DFT results

With MS-B86bl, we obtain for neutral V_Al (next to 8 Al, 2 Nb and 2 Ta) in TaNbMoAl9 (Cm) (36-atom supercell, elemental reference states) (remark: doubtful: it includes the strain energy of another functional's geometry) an energy of formation of 1.53 eV.